Simulation summary

Task: estimate the rVV10 result for BaBi2O4 (#166).
Answer: V/N 18 Å³ per atom

Task: estimate the HISS result for LaNi4Cu (#216).
Answer: V/N 14 Å³ per atom

Task: estimate the MACE-MPA-0+D3(BJ) (machine-learned potential) result for MgIn2SnAs4 (I-42m).
Answer: V/N 28 Å³ per atom

Task: estimate the PBEsol result for KLiAgVTe4 (#82).
Answer: V/N 31 Å³ per atom

Task: estimate the r2SCAN+rVV10 result for GeBi4Te7 (#164) (-2.4% strain applied along the [11-20] axis).
Answer: V/N 33 Å³ per atom

Task: estimate the SOGGA result for AgAlGeS4 (#82).
Answer: V/N 22 Å³ per atom

Q: What does HISS give for Sr4SiGeO8 (#22)?
A: The V/N is 15 Å³ per atom.

Task: estimate the SG4 result for BaAsF (#63) (biaxial ε∥ = -1%, (001) plane).
Answer: V/N 23 Å³ per atom

Task: estimate the r2SCAN result for NaHCl2 (#58).
Answer: V/N 21 Å³ per atom

Q: What does PET-OMat-S (machine-learned potential) give for NbCo2Zn (#225)?
A: The V/N is 13 Å³ per atom.

Q: What does HSE06 give for Pb4HgS3Se2 (#160)?
A: The V/N is 27 Å³ per atom.

Q: What does PET-OMAD-S (machine-learned potential) give for Be3CdZn3Se7 (R3m)?
A: The V/N is 21 Å³ per atom.